GGA-PBEsol predicts that HfZr3C2N2 (Pmm2) (on the lattice of HfTi3C2N2) has a ⟨d_NN⟩ of 2.155 Å and a mean bond length between the Zr site and its 6 nearest neighbours of 2.176 Å.
r²SCAN gives TiGeN2O (Cm) (+4.5% shear strain between [001] and [010]) a theoretical energy band gap of 2.46 eV.